Cu₆Au (R3̄m, #166), (101̄7) slab by r2SCAN (remark: on (10−17), next to Au and Cu) → r2SCAN energy of H₂ fragments coadsorbed on neighboring sites -0.49 eV
FeB-type YPt (Pnma, #62), (210) slab by r2SCAN (remark: on (210), next to Pt and Y) → r2SCAN energy of H₂ fragments coadsorbed on neighboring sites -0.92 eV